Calculated properties

Sc8ThGe2S8 [P2/m], element: Sc, temperature: 1200, vacancies: 0
functional: PET-MAD, by classical dynamics
remark: an upper limit
base-10 logarithm of the tracer self-diffusion coefficient of scandium (or an upper bound on it) in the perfect lattice at 1200 K, from molecular dynamics with a universal machine-learning potential: -8.38 cm²/s

MgZnGa2Al2Te2Se6 [P1]
functional: r²SCAN+rVV10
net magnetization: 0.00 μB/atom

Ho2ScHfB8 [P6/mmm]
functional: GGA-PBEsol
density: 8.32 g/cm^3
decomposition energy ΔE_d (compound minus competing phases): 4 meV atom⁻¹
density of states at the Fermi level: 0.27 per eV per atom

BaTiTeO6 [Pnma]
functional: r²SCAN
density: 5.76 g/cm^3
decomposition energy ΔE_d (compound minus competing phases): 45 meV atom⁻¹
cohesive energy: 5.30 eV per atom

HfZr2Ni2 [Pnnm]
functional: r²SCAN
density: 8.89 g/cm^3
decomposition energy ΔE_d (compound minus competing phases): 32 meV atom⁻¹
cohesive energy: 5.76 eV per atom
density of states at the Fermi level: 0.84 per eV per atom

Na2Sn3ON2 [Cm]
functional: r²SCAN+rVV10
bulk modulus B: 49 GPa

MnNi3N [Pm-3m]
functional: RPBE
remark: on (100)
DFT-RPBE potential of zero charge (pzc): -0.42 V
C_dl (RPBE): 23.2 μF/cm²

Pd12AuSb3 [P4/mmm]
functional: r²SCAN
atomic volume: 16.1 Å³ per atom

TcSi23O48 [C2]
functional: PBE0
atomic volume: 13.3 Å³ per atom

Sr2Ag2SeSF2 [P4mm]
functional: HSE
ΔH_f: -2.17 eV per atom

Ba5(BO3)3Br [P21]
functional: r²SCAN+U ΔSCF, scaled to measurement
estimated position of the lowest-energy 4f–5d absorption of trivalent cerium: 3.29 eV

CaMnO4 [I41/amd]
functional: r²SCAN+U
atomic volume: 13.5 Å³ per atom

Mn3Ta7O20 [Cmmm]
functional: r²SCAN
bulk modulus B: 201 GPa

Nb3PdPt6Au2 [Cm]
functional: r²SCAN
modulus of rigidity: 79 GPa
E: 212 GPa

Mo4SbTe7 [C2/m]
functional: r²SCAN+rVV10
net magnetization: 0.00 μB/atom

TiNbGaGe3 [C2]
functional: r²SCAN
modulus of rigidity: 99 GPa
E: 238 GPa

cubic Laves phase HfMo2
functional: r²SCAN
density: 11.47 g/cm^3
cohesive energy: 6.06 eV per atom
density of states at the Fermi level: 0.472 per eV per atom
observed: HfMo2 (phase not stated): density = 11.5 g/cm³ (approximate)

Y5Mo2O12(11-2) [C2/m]
functional: r²SCAN
non-dissociative H2 adsorption energy with the r2SCAN functional: -0.14 eV

BaNb7O9 [P4/mmm]
functional: r²SCAN
ΔH_f: -2.52 eV per atom

TlNbF8 [P-1]
functional: r²SCAN+rVV10
modulus of rigidity: 7 GPa
E: 17 GPa

PbZn6Pd7F42 [P1]
functional: r²SCAN0
atomic volume: 12.4 Å³ per atom

CaTe [P63/mmc]
functional: the study of doping limits (r²SCAN+rVV10, against HSE06's band edges)
lowest Fermi level attainable by p-type doping, referenced to the VBM: -0.77 eV
n-type dopability limit below the conduction-band minimum (CBM): -0.79 eV
higher of the two doping limits, each measured into the gap from its band edge: -0.77 eV

BeIn2O4 [Pnma]
functional: r²SCAN
density: 6.33 g/cm^3
cohesive energy: 4.99 eV per atom

HgBeTe2 [P-4m2]
functional: r²SCAN+rVV10
ΔH_f: -0.26 eV per atom